La2FeMo3C4 (C222) / DFT-PBEsol / density of states within about 0.4 eV of the Fermi level 0.684 states/eV per atom / highest zone-centre vibration of the computed cell 552.3 cm⁻¹